Calculated properties

According to PET-OMAD-S+D3(BJ) (machine-learned potential), Sc2Y2AlN5 in R3m has an E_f of -1.88 eV per atom.

At the r2SCAN level, SrCaTi2O6 in P4mm (+3.6% biaxial strain in the (001) plane) shows an elastic strain energy of 32.23 meV per atom and an average in-plane stress (tensile positive) of 12.06 GPa.

At the rev-vdW-DF2 level, CaHfLi₂Sn₄ in P4/mmm shows an E_f of -0.34 eV per atom.

At the PBE level, Ni4In7Sb in R3m (+2.4% biaxial strain in the (0001) plane) shows a (0001) out-of-plane strain of -2.257 %.

According to LDA, Zn₂SeTe in P3m1 has a direction-averaged hole mass mh (harmonic mean) of 0.206 m_e, a Voigt–Reuss–Hill shear modulus of 27.93 GPa, an aggregate Young's modulus Y (VRH) of 72.87 GPa, a C11 of 101.5 GPa and a C12 of 45.94 GPa.

According to PBEsol, Tl₂SnGeCl₆ in P4/mmm has a mass density of 4.521 g/cm³, an average nearest-neighbor distance of 2.807 Å, a lattice parameter along the a axis of 5.303 Å, a lattice constant c of 10.62 Å and an average distance from the Tl site to its 12 nearest neighbors of 3.754 Å.

At the PBE level, a two-dimensional (2D) nanosheet of Bi₄SeS₅ (remark: doubtful) shows an electron affinity of 5.28 eV.

At the PBEsol level, In₂GaAlSb₄ in R3m shows a Voigt–Reuss–Hill shear modulus of 23.58 GPa, an aggregate Young's modulus Y (VRH) of 60.57 GPa, a C11 of 81.22 GPa, a C12 of 31.95 GPa, a C13 of 26.40 GPa and a C33 of 89.25 GPa.